Calculated properties

When V substituting for Cu in chalcostibite CuSbS2 [Pnma] (1 in 8) is calculated with PBEsol (remark: doubtful: the moment doesn't fit the electron count, so bands are partly filled on this k-mesh), the net spin magnetization integrated over the cell is 1.851 μ_B and the largest single-site spin moment (m_max) is 1.401 μ_B.